Calculated properties

blue gold (AuIn2), -0.75% uniaxial deformation along [110] / optB88-vdW / lowest optical phonon at the zone centre (negative if imaginary) 107.0 cm⁻¹